First-principles data

- MoTi4Sr5O15 (Cmmm): r2SCAN+U net spin moment 0.00 μB per atom
- Ti6C4Bi (Cmcm): r2SCAN V/N 12.8 A^3/atom
- C15H20Cl2SiZr (P-1): HSE06 computed bandgap energy 3.84 eV
- Hf4Ru3Pd (Pmmm): r2SCAN computed bandgap energy 0.00 eV